Computed values

According to r²SCAN, beryllium on the aluminum site (Be_Al) in alpha-Al2O3 [R-3c, #167] (defect charge +3, Be relaxes away from the ideal site) has a distance from Be to O (the 4th nearest O among the neighbors of Be and of its starting site) of 1.71 Å, a stretching force constant between Be and O (the 4th nearest O among the neighbors of Be and of its starting site) of 4.3 eV/Å², a distance from Be to O (the 5th nearest O among the neighbors of Be and of its starting site) of 2.44 Å, a stretching force constant between Be and O (the 5th nearest O among the neighbors of Be and of its starting site) of 1.5 eV/Å², a distance from Be to O (the 6th nearest O among the neighbors of Be and of its starting site) of 2.54 Å and a stretching force constant between Be and O (the 6th nearest O among the neighbors of Be and of its starting site) of 1.3 eV/Å².
According to CCSD(T)//ωB97X-D3(BJ), gaseous Si(vinyl)F3 (name: trifluoro(vinyl)silane) (remark: not checked against measurements; the ion is at best metastable; a dipole-bound anion wouldn't show in this basis) has an adiabatic electron affinity of -0.20 eV.
According to HSE06 on r2SCAN geometries, an In atom (bonded to 6 O; 3.42 Å from the defect) at an O vacancy holding two H (charge 0; as two H on metals; the missing O was bonded to 2 In and 1 Zn; nearest metals In at 2.0 Å, In at 2.4 Å, Zn at 3.2 Å, Ga at 3.3 Å and Ga at 3.6 Å) in amorphous InGaZnO4 (a-InGaZnO4) (remark: such values missed their lab check, which had only other elements; a learned potential made the glass; the sign means little, as η is near 1) has a quadrupole coupling C_Q of ¹¹⁵In of -263 MHz.
According to HSE06, interstitial tin (Sn_i) in monoclinic Ga2O3 (at the global minimum of its migration energy profile) (remark: a rival form or path lies close; not checked against measurements) has a relaxation volume (charge +2, Fermi level at the valence band top) of 25.3 Å³ and a relaxation volume (charge +2, Fermi level at the conduction band bottom) of 40.1 Å³.
At the RPBE//r2SCAN+rVV10 level, the reaction N-SiCl3* + N2H4 → N-SiCl2(NHNH2)* + HCl (co-reactant's ligand exchange; following N-H* + SiCl4 → N-SiCl3* + HCl; the grafted Si is bonded to one NH of the surface) on β-Si3N4(0001) with 6.0 surface NH2 and 6.0 surface NH species per square nanometre (lateral cell area of 1.50 nm²) (remark: not checked against measurements; other bonds change too) shows a reaction energy (from the separated reactants to the separated products) of 0.44 eV, a reaction energy (from the separated reactants to the adsorbed products, before desorption) of -0.09 eV and a desorption energy of the gaseous product of 0.53 eV.
At the HSE06 level, polar orthorhombic (Pca21) ZrO2 with La on 6.25% of the cation sites and compensating vacancies on 1.56% of the O sites, with the dopants filling adjacent cation planes in turn, normal to the polar phase's b axis (stress-free, Zr30La2O63 cell, single domain, axis 1 the long one and 3 along the polarization as counted from fluorite) (remark: not checked against measurements) shows a piezoelectric constant e33 of -1.44 C/m², a piezoelectric constant e31 of -2.22 C/m², a piezoelectric constant e32 of -1.68 C/m², a piezoelectric constant e15 of -0.49 C/m² and a piezoelectric constant e24 of 0.57 C/m².
According to ωB97M-V/SMD//B3LYP-D4 with no outer waters, [MoCl5(H2O)] in water (octahedral, S = 1/2) has an intrinsic atomic orbital charge on Mo of 1.29 e, a mean intrinsic atomic orbital charge per Cl ligand of -0.30 e, an intrinsic atomic orbital charge on the water ligand of 0.22 e, an intrinsic atomic orbital charge on the most positive H of 0.454 e and a spin population on Mo of 0.90.
At the r²SCAN level, an O atom (bonded to 2 In and 1 Zn; 3.12 Å from the defect) at an O vacancy holding two H (charge +2; as one H on metal and a hydroxyl; the missing O was bonded to 2 In and 2 Zn; nearest metals Zn at 1.8 Å, In at 2.1 Å, In at 2.4 Å, Zn at 3.0 Å and Ga at 3.4 Å) in a-In–Ga–Zn–O with cation ratio In:Ga:Zn = 1:1:2 (remark: not checked against measurements; a learned potential made the glass; without the cell's charged background, about 0.2 eV higher per unit of positive charge; with the core hole its sign may differ) shows an initial-state O 1s binding-energy shift (relative to its element's mean in the defect-free film) of -0.66 eV and an initial-state O 1s binding-energy shift (relative to the same atom without the defect) of -0.04 eV.
At the r2SCAN+rVV10//rev-vdW-DF2 level, cyclopentadienyl adsorbates on molybdenum (321) (lateral cell area: 1.11 nm²) (remark: not checked against measurements; a forced packing, past saturation) shows a mean formation energy per adsorbate (4.5 per nm², against CH4(g) and H2(g)) of 4.95 eV and a mean formation energy per adsorbate (5.4 per nm², against CH4(g) and H2(g)) of 5.49 eV.
According to LAK on r2SCAN geometries, an In atom (bonded to 6 O; 2.62 Å from the defect) at interstitial H (charge -1; as H on metal; nearest metals In at 1.8 Å, In at 2.6 Å, In at 2.7 Å, In at 3.0 Å and In at 3.1 Å) in a-In-Zn-O (cation ratio In:Zn = 5:1) (remark: such values missed their lab check, which had only other elements; a learned potential made the glass; usually not the lowest form at this charge) has a quadrupole coupling C_Q of ¹¹⁵In of -313 MHz.
According to PBEsol on HSE06 geometries, the aluminum-vacancy pair (Al_Si–V_O) in α-quartz SiO2 (charge 0, spin 1/2, about C1 symmetry, nucleus: O with 2 Si at 1.61 to 1.63 Å, 1.61 Å from the atom with the most spin) (remark: this charge is never the stable one) has an isotropic ¹⁷O hyperfine coupling a of -65.4 MHz, an axial ¹⁷O hyperfine coupling b (A∥ = a + 2b) of -5.96 MHz, a quadrupole coupling eQVzz/h of ¹⁷O of -5.46 MHz and a net spin on the atom (in its Voronoi cell) of 0.044 electrons.
At the optB88-vdW//rev-vdW-DF2 level, the reaction Co(acac)* → Co(CH3C(O)CHC(CH2)O)* + H* on Co/Si-terminated CoSi(100) (acac: acetylacetonate) (remark: this method puts whole depositions too far uphill) shows a reaction energy (each species adsorbed separately) of 0.21 eV.